First-principles data

Q: What does r2SCAN+rVV10 give for ZrCl$_{4}$ on GaN(0001) carrying Cl at a 3:4 ratio to the top Ga atoms (adsorbed as the whole molecule, 0.95 per square nanometre) (remark: the slab has an unscreened polarization field; a bond of the surface opens)?
A: The closest bonding distance of adsorbate Zr to surface Cl is 2.67 angstrom, the closest bonding distance of adsorbate Cl to surface Ga is 2.22 angstrom and the largest Δr(Zr–Cl) upon adsorption is 0.346 angstrom.